CuPt-ordered Ga0.5Al0.5As (11-20) surface (R3m, rhombohedral), 12.1 Å slab by revPBE+D3(BJ) -> E_vac − E_CBM 4.09 eV
magnesium metagermanate (1 0 0) surface (C2/m, monoclinic), 5.3 Å slab by PBEsol -> E_vac − E_CBM 4.64 eV
Ge2N2O (0 1 0) surface (Cmc21, orthorhombic), 11.6 Å slab by PBE0@PBE -> E_vac − E_CBM 3.90 eV
NaCl-type lithium iodide (1 1 0) surface, 6.4 Å slab by PBEsol+D3(BJ) -> E_vac − E_CBM 2.17 eV; vs measured: LiI (Fm-3m): electron affinity 1.4 eV